Calculated properties

We ran a mean-field microkinetic model on r2SCAN+rVV10//rev-vdW-DF2 (worse than guessing on published processes) on Rh growth on the Rh(211) surface by thermal ALD with Rh(EtCp)(cod)/H₂O cycles (doses: 10 Pa for 2 s then 100 Pa for 10 s, with 5 s purges, cod: 1,5-cyclooctadiene) (remark: this model missed its lab check; every site acts as a step edge in the model; the precursor already loosens a ligand as it lands; the model has no sink for the precursor's carbon, so any that stays limits growth; the slab's lower magnetic state isn't used; no growth of Rh, with solid C favoured; that may be false, as this functional puts deposition too far uphill) and found that its net growth per cycle (GPC) of Rh at 100 °C is 0.00 atoms/nm².